a free-standing (101) film of 6 cation layers cut from rutile (P42/mnm) TiO2 (2×1 cell, with 5 H2O taken up on each face per 50 Å² cell) was studied in PBEsol on r²SCAN+rVV10 geometries (remark: not checked against measurements; some molecules are loosely bound and turn easily; sensitive to the arrangement of H), where its magnitude of the vacuum-level step across the film equals 0.25 eV.

Within LDA on r²SCAN+rVV10 geometries, a free-standing Hf₀.₅Zr₀.₅O₂ slab (parent phase: tetragonal P42/nmc, orientation: (101), cation layers: 5) (indexed using lattice parameters 3.6, 3.6 and 5.2 Å, alternating planes of hafnium and zirconium, uptake of 2 H₂O per 45 Å² cell on each face) (remark: not checked against measurements; it may have no barrier to the lower form; sensitive to the arrangement of H; only metastable) is found to have a magnitude of the vacuum-level step across the film of 0.44 eV.

Within r²SCAN+rVV10, a vacuum-separated ZrO₂ (100) slab containing 6 cation layers and constructed from the monoclinic structure (space group P21/c) (2 × (O → NH) per face per cell, cell area 28 Å²) (remark: not checked against measurements; sensitive to the arrangement of H) is found to have a magnitude of the vacuum-level step across the film of 0.00 eV and a change in ionization potential relative to the bare film (from the bulk VBM, averaged over both surfaces) of -1.62 eV.

a free-standing HfO₂ slab (parent phase: tetragonal P42/nmc, orientation: (110), cation layers: 6) (1 adsorbed NH₃ per face per 26 Å² surface unit cell, indices based on a 3.6 × 3.6 × 5.2 Å unit cell) was studied in r²SCAN on r²SCAN+rVV10 geometries (remark: not checked against measurements; the film left that phase as it relaxed, and what it became depends on the search; sensitive to the arrangement of H), where its magnitude of the vacuum-level step across the film equals 0.00 eV.

Within PBEsol on r²SCAN+rVV10 geometries, a free-standing α-Ga₂O₃(0001) slab (corundum, R3̄c) with 6 cation layers (2 adsorbed H₂O per face per 22 Å² surface unit cell, indices based on a 5.0 × 5.0 × 13.4 Å unit cell) (remark: not checked against measurements; some molecules are loosely bound and turn easily; sensitive to the arrangement of H) is found to have a magnitude of the vacuum-level step across the film of 0.00 eV.

Within PBEsol on r²SCAN+rVV10 geometries, c-CeO₂(110) (fluorite, Fm-3m, free-standing slab, 8 cation layers) (42 Å² surface cell, 2 HF added to each of the top and bottom faces) (remark: not checked against measurements; sensitive to the arrangement of H) is found to have a magnitude of the vacuum-level step across the film of 1.80 eV.